compound & space group & method & remark & bulk over shear modulus & longitudinal sound speed [km/s] & transverse sound speed [km/s] & mean sound speed [km/s] & Debye temperature [K] & minimum lattice thermal conductivity [W/(m K)] \\
\hline
orthorhombic Al₆Cu₆Sr & Immm, No. 71 & r2SCAN & metallic, and in good metals electrons carry most of the heat & 1.42 & 6.12 & 3.69 & 4.08 & 494 & 1.2 \\
monoclinic CoIr₂Te₆ & C2/m, No. 12 & r2SCAN & metallic, and in good metals electrons carry most of the heat & 1.61 & 3.96 & 2.31 & 2.56 & 266 & 0.58 \\
orthorhombic Sb₂ScY₃ & Immm, No. 71 & r2SCAN+rVV10 & metallic, and in good metals electrons carry most of the heat & 1.67 & 4.57 & 2.64 & 2.93 & 291 & 0.61 \\
monoclinic LaS₆Sc₃ & P2₁/m, No. 11 & r2SCAN & - & 2.01 & 6.12 & 3.35 & 3.73 & 402 & 0.93 \\
monoclinic F₃N₂Pd₂ & C2/m, No. 12 & r2SCAN+rVV10 & - & 2.49 & 3.27 & 1.67 & 1.87 & 226 & 0.60 \\
monoclinic Mg₃Y₂Zn₂ & C2/m, No. 12 & r2SCAN & metallic, and in good metals electrons carry most of the heat & 2.85 & 4.31 & 2.11 & 2.36 & 247 & 0.58 \\
hexagonal Al₃Co & P6₃/mmc, No. 194 & r2SCAN & metallic, and in good metals electrons carry most of the heat & 1.75 & 7.65 & 4.36 & 4.85 & 602 & 1.6 \\
rhombohedral Ba₂Ga₆PdRu & R-3m, No. 166 & r2SCAN & metallic, and in good metals electrons carry most of the heat & 2.03 & 4.30 & 2.34 & 2.61 & 276 & 0.63 \\
monoclinic Ir₃La₆Sn & P2₁/m, No. 11 & r2SCAN & metallic, and in good metals electrons carry most of the heat & 3.23 & 3.14 & 1.47 & 1.65 & 157 & 0.35 \\
monoclinic CuHfInS₃ & P2₁/m, No. 11 & r2SCAN & - & 1.81 & 3.54 & 2.00 & 2.22 & 236 & 0.53 \\
Na3Li3Sc2F12 & Ia-3d & r2SCAN & - & 1.95 & 5.22 & 2.88 & 3.21 & 415 & 1.2 \\
triclinic O₂₄P₆TiW₃ & P1, No. 1 & r2SCAN+U & - & 1.40 & 4.95 & 3.00 & 3.31 & 411 & 1.1 \\
ZrCu7Ga5 & Imm2 & r2SCAN & metallic, and in good metals electrons carry most of the heat & 1.84 & 5.34 & 3.00 & 3.34 & 416 & 1.1 \\
cubic CaLaNi₄ & F-43m, No. 216 & r2SCAN & metallic, and in good metals electrons carry most of the heat & 2.97 & 4.53 & 2.19 & 2.46 & 293 & 0.79 \\
orthorhombic CoCu₂Zr₃ & Cmmm, No. 65 & r2SCAN & metallic, and in good metals electrons carry most of the heat & 2.69 & 5.01 & 2.49 & 2.80 & 323 & 0.84 \\
TaRhPd6 & I4/mmm & r2SCAN & metallic, and in good metals electrons carry most of the heat & 2.52 & 4.97 & 2.53 & 2.83 & 343 & 0.92 \\